crystal; space group; functional; DOS within ~0.2 eV of EF [states/eV per atom]; Fermi velocity averaged over the Fermi surface [10⁵ m/s]
Ti2MoGa; Fm-3m; LDA; 0.628; 3.629